Compound; Case; Theory; E_vac − E_F [eV]
TaN; (10-10) film, about 8 Å thick; revPBE; 3.87